According to PET-OMAD-S (machine-learned potential), rubidium iodate (R3m, no. 160) has a lowest optical phonon at the zone centre (negative if imaginary) of 84.00 cm⁻¹.